First-principles data

1. cubic Laves phase GdPt2: LDA spin moment of Gd 6.90 μB
2. Ag2Gd (I4/mmm, #139): r2SCAN+D3 spin moment of Gd 7.14 μB